Simulation summary

crystal & case & theory & remark & coverage-induced shift of the transition-state energy from its clean-surface value, both relative to the gas phase [eV] \\
\hline
the reaction Mo((CH3)3CN)2(N(CH3)2)2* → Mo((CH3)3CN)(N(CH3)2)2* + (CH3)3CN* on Mo(110) precovered with 5.7 CH3 per nm² & 1.75 nm² cell & rev-vdW-DF2 & this method missed its lab check on clean surfaces' barriers; getting through the layer probably has a higher barrier; it binds differently on the clean surface & 4.18 \\
decomposition of adsorbed RhH(PF$_{3}$)$_{4}$ to adsorbed RhH(PF$_{3}$)$_{3}$ and PF$_{3}$ over the rhodium (111) surface with 1.9 preadsorbed PF$_{3}$ per square nanometer & 1.57 nm² surface supercell & rev-vdW-DF2 & this method missed its lab check on clean surfaces' barriers; it binds differently on the clean surface; the clean surface's value is doubtful & -0.63 \\
reaction Ir(acac)3* → Ir(acac)2* + acac* on Ir(111) precovered with 3.7 CO per nm² & 1.61 nm² cell, acac: acetylacetonate & RPBE//rev-vdW-DF2 & the clean surface was searched harder than the layer; DFT didn't follow the whole path; the clean surface's value is doubtful & 1.50 \\
reaction RuCp2* → Ru(cyclo[CCHCHCHCH])(Cp)* + H* on Ru(10-15) precovered with 1.8 (Cp) per nm² & 1.69 nm² surface supercell & optB88-vdW//rev-vdW-DF2 & the same calculation in rev-vdW-DF2 missed its lab check on clean surfaces' barriers; it binds differently on the clean surface & 1.09 \\